First-principles data

Within r2SCAN+rVV10, a surface Si atom (bonded to Cl and 2 Si, and to C of the adsorbate; 2.0 Å below the adsorbate-free surface's top heavy atom) beside reacted C2H4 (inserted into a surface Ge-Si bond) on Cl:Si0.5Ge0.5(100)-(2×1) with both atoms of every dimer singly Cl-terminated (surface coverage 0.82 nm⁻²) (remark: one random arrangement of the alloy; other products may be lower) is found to have a Si–Cl bond length of 2.05 angstrom, a lower end of the Si–Si bond-length range of 2.35 angstrom, a largest bond length d(Si–Si) of 2.36 angstrom and a Si–C bond length to the adsorbate of 1.88 angstrom. Within r2SCAN+rVV10, a surface Si atom (bonded to 2 Cl, and to 2 F of the adsorbate; 2.4 Å above the adsorbate-free surface's top heavy atom) beside reacted ClF3 (split into Cl (on Si), 2 × F (on Si) and Cl2FSi (with Cl2Si from the slab, with no bond to the surface)) on Si(111) with a full monolayer of Cl, one bound to each top Si atom (surface coverage 0.87 nm⁻²) (remark: other products may be lower) is found to have a Si–Cl bond length of 2.01 angstrom and a Si–F bond length to the adsorbate of 1.57 angstrom.